First-principles data

According to mBJ, SnCdSiGeO7 (space group P1, #1) (+2.4% uniaxial strain along [010]) has an electron effective mass of 0.40 electron masses.

According to DFT (LDA), CdLi2SiSe4 (space group I-4, #82) (+2.4% biaxial strain in the (001) plane) has an electron effective mass of 0.23 electron masses.

According to LAK, InAl4N5 (space group R3m) has an electron effective mass of 0.36 electron masses.

According to PBE+D3(BJ), ordered WS1.5Te0.5 (space group P3m1, #156) (-2.4% uniaxial strain along [1-100]) (remark: doubtful) has an electron effective mass of 0.51 electron masses.